Computed values

| crystal | space group | method | result |
|---|---|---|---|
| Na3YI6 | #5 | r²SCAN+rVV10 | distance to the next valence band 0.00 eV |
| KPu2Br5 | #71 | r²SCAN+rVV10 shifted to the HSE06 gap | refractive index at long wavelengths 2.75; electronic permittivity 7.54; refractive index at 589 nm 1.86; birefringence at long wavelengths 1.405; birefringence at 589 nm 1.221; onset of direct absorption at 1 per μm 0.77 eV |